Computed values

| Formula | Case | Functional | Remark | Overall activation barrier including product desorption (maximum energy increase from any state to a subsequent one) [eV] |
|---|---|---|---|---|
| bare amorphous InGaZnO4 | etch step (*Cl)(*O)2ZnCl → the surface without it + ZnCl2(g) (ZnCl2 leaving; once the site has reacted with 2 HCl), 1.16 nm² cell | ωB97M-V//r2SCAN+rVV10 | not checked against measurements; one patch of a glass that a learned potential made; other bonds change too; the products lie above the transition state; the saddle covers only part of the step | 2.23 |